Simulation summary

Task: estimate the DD-r2SCANH with spin-orbit coupling result for ZrSn2Se4 in Pbam.
Answer: excess of the least direct gap over the band gap by DD-r2SCANH 0.05 eV

Task: estimate the DD-r2SCANH with spin-orbit coupling result for monoclinic Ga2Se5 in C2/m, no. 12.
Answer: excess of the least direct gap over the band gap by DD-r2SCANH 0.34 eV

Q: What does DD-r2SCANH with spin-orbit coupling give for monoclinic Sr2Ga2GeO7 in P21, no. 4?
A: The excess of the least direct gap over the band gap by DD-r2SCANH is 0.11 eV.

Task: estimate the DD-r2SCANH with spin-orbit coupling result for orthorhombic strontium yttrate in Pnma, no. 62.
Answer: excess of the least direct gap over the band gap by DD-r2SCANH 0.00 eV